## α-cristobalite SiO2(101) with 4.9 single silanols per nm², band of the bend of OH bonded to Si (mixed with the bend of OH bonded to B; one mode per cell) at the reacting site after the step B-O-H* + Hf(NMe2)4 → B-O-Hf(NMe2)3* + HNMe2 (earlier: BCl3 binds at O-H and loses Cl as HCl, then H2O replaces the grafted group's Cl with OH, releasing HCl (twice)), 1.6 nm² cell
r2SCAN+rVV10 results
remark: the product may have lower forms
share of the assigned vibration in the band: 50 %